DFT results

- SiSn (Fm-3m, No. 225): PBE+SOC (remark: doubtful: it includes the strain energy of another functional's geometry) relative total energy (Pmma phase taken as zero) -76.02 meV per atom
- 2H-silicon carbide, initialized in the wurtzite phase: LAK (remark: doubtful: it includes the strain energy of another functional's geometry) relative total energy (Pmma phase taken as zero) -918.1 meV per atom
- zinc-blende SiGe (F-43m): DFT (r2SCAN) relative total energy (Pmma phase taken as zero) 7.01 meV per atom
- CrMnTe2 (Pmma), started as Pmc21: DFT (r2SCAN) relative total energy (Pmma phase taken as zero) 0.000 meV per atom
- HfLaNO2 (Imma, No. 74): PW91 (remark: doubtful: it includes the strain energy of another functional's geometry) relative total energy (Pmma phase taken as zero) -65.34 meV per atom
- KLaZr2O6 (Imm2): DFT-LDA (remark: doubtful: it includes the strain energy of another functional's geometry) relative total energy (Pmma phase taken as zero) 33.96 meV per atom
- bismuth (Bi) (P63/mmc, No. 194): r²SCAN+D3(BJ) (remark: doubtful: it includes the strain energy of another functional's geometry) relative total energy (Pmma phase taken as zero) 154.8 meV per atom
- CdAu (P-6m2, No. 187): DFT (PBE) (remark: doubtful: it includes the strain energy of another functional's geometry) relative total energy (Pmma phase taken as zero) 66.76 meV per atom